Calculated properties

r2SCAN+SOC predicts that MoSi<sub>2</sub>Zr<sub>2</sub> [P4/mbm] has a ΔE<sub>f</sub> of -0.85 eV per atom.
DFT (r2SCAN) predicts that the (010) surface of PuNiC2 [Amm2] (6.8 Å film) (remark: doubtful: the cell isn't fully relaxed) has a vacuum work function of 3.67 eV.
WC predicts that Ga<sub>4</sub>ScV<sub>2</sub> [I4/mmm] has a density of states within about 0.2 eV of the Fermi energy of 0.516 states/eV per atom.
SOGGA11 predicts that a Br-for-Te substitution (next to 3 In) in GaIn<sub>3</sub>Se<sub>3</sub>Te [Cm] (1 of 6 replaced) (remark: doubtful: it includes the strain energy of another functional's geometry) has an energy of substitution of 0.62 eV.
DFT-PBEsol gives In<sub>2</sub>PdSc [Cmcm] a density of states within about 0.2 eV of the Fermi energy of 0.425 states/eV per atom, a G<sub>H</sub> of 35.71 GPa, a VRH-averaged elastic modulus E of 95.68 GPa, a Poisson's ratio (Voigt–Reuss–Hill average) of 0.340, a speed of sound (longitudinal, polycrystalline) of 4.322 km/s and an aggregate shear-wave velocity V<sub>S</sub> of 2.129 km/s.
hybrid DFT (HSE06) gives TaMoN [Cm] a density of states within about 0.4 eV of the Fermi energy of 0.459 states/eV per atom.
PBEsol+DMFT predicts that Al<sub>3</sub>FeMn<sub>2</sub> [P4/mmm] has a largest lasting magnetic moment of any d shell in the paramagnetic regime of 2.108 Bohr magnetons and a maximum equal-time d-shell moment of 2.658 Bohr magnetons.
r2SCAN+D3(BJ) predicts that a Sb-for-S substitution (site 2 of 5) in Hf<sub>2</sub>S<sub>5</sub>Se<sub>3</sub>Sn<sub>2</sub> [Pm] (1 of 10 replaced) (remark: doubtful) has a total magnetic moment per cell of 0.333 Bohr magnetons and a largest on-site spin moment of 0.122 Bohr magnetons.
rigid-ion Morse (force field) gives a (001)-oriented surface of orthorhombic calcium zirconium trioxide [Pnma] (d<sub>slab</sub> = 11.1 Å) a surface energy σ of 1.97 J/m^2.
hybrid DFT (HSE06) gives In7NP6 [Cm] a theoretical largest spacing between adjacent energy levels near the Fermi level of 0.464 eV and a theoretical highest occupied to lowest unoccupied eigenvalue gap of 0.464 eV.
DFT (r2SCAN) predicts that a Sn-for-Al substitution (2-fold site) in Al<sub>9</sub>BaMn<sub>2</sub> [P6/mmm] (Sn doping level: 5.56%) has a density of states within about 0.4 eV of the Fermi energy of 0.333 states/eV per atom, a spin polarization near the Fermi level of -48.51 %, a total magnetic moment per cell of 6.865 Bohr magnetons and a largest on-site spin moment of 1.995 Bohr magnetons.
DFT-PBEsol predicts that AuSn2Sb [R-3m] has a lattice constant a of 4.192 Å, a c of 19.79 Å, a crystallographic density D<sub>x</sub> of 9.197 g/cm³, an average nearest-neighbor distance of 2.879 Å and a minimum atomic pair distance r<sub>min</sub> of 2.825 Å.
DFT-PBEsol gives a neutral Br vacancy in BaBrCl [Pnma] (24-atom supercell) a theoretical largest spacing between adjacent energy levels near the Fermi level of 3.706 eV and a theoretical highest occupied to lowest unoccupied eigenvalue gap of 0.490 eV.
hybrid DFT (HSE06) predicts that a neutral Ga vacancy (9-fold site) in Ga<sub>3</sub>LaMg<sub>4</sub> [P4/mmm] (32-atom supercell) has a density of states within about 0.4 eV of the Fermi energy of 0.321 states/eV per atom.
hybrid DFT (HSE06) predicts that a (110)-oriented surface of Pb<sub>2</sub>SSe<sub>3</sub>Sn<sub>2</sub> [P4mm] (d<sub>slab</sub> = 14.9 Å) has a theoretical E<sub>g</sub>^dir of 0.636 eV.
DFT (LDA) predicts that a (110)-oriented surface of PtRh<sub>4</sub>Ti<sub>5</sub> [P4/mmm] (d<sub>slab</sub> = 8.2 Å) has a vacuum work function of 4.10 eV.